r²SCAN predicts that LaNiSi (I4₁md) has a mass density of 6.11 g cm⁻³, an E_coh per atom of 5.15 eV/atom and an electronic DOS g(EF) of 0.81 per eV per atom.

r²SCAN predicts that ordered GeSe₀.₅S₀.₅ (R3m) has an electronic part of the relative permittivity at the r²SCAN level of 14.17.

r²SCAN predicts that Mg₃PtO₅ (C2/m) has an E_form of -2.19 eV/atom.

PBE predicts that Cs₃PtI (R3̄) has a volume per atom of 60.4 Å^3/atom.

PBE gives LaPt₂B (P6₂22) a G-modulus of 34 GPa and an elastic modulus (E) of 94 GPa.

HSE06 predicts that Ca₂BN₂(N₃) (I4̄m2) has a calculated minimum direct band gap of 3.76 eV.

PBE gives Ni₂Ga₂Sn (P3m1) a total magnetic moment per atom of 0.00 Bohr magnetons per atom.

PBE predicts that ordered K₀.₅Na₀.₅MgF₃ (Fm3̄m) has a volume per atom of 12.9 Å^3/atom.

r²SCAN+U+rVV10 gives VF3 (Fd-3m) an E_form of -3.15 eV/atom. In experiments on VF3 (R-3c), the formation enthalpy is -3.46 eV/atom (298 K).

HSE06 predicts that CaNH (Pnma) has a calculated VBM–CBM gap of 3.24 eV.

r²SCAN+rVV10 gives Ca₃MgSe₄ (P4/mmm) a total magnetic moment per atom of 0.00 Bohr magnetons per atom.

r²SCAN gives Mn3InCr2O9 (P63cm) a total magnetic moment per atom of 0.67 Bohr magnetons per atom.